TlHoSe₂ (space group #166) by HSE06+D3 -> ρ_calc 8.05 g cm⁻³, energy relative to competing phases -43 meV/atom; vs lab value: TlHoSe2 (monoclinic): density 7.4 g/cm³ (X-ray)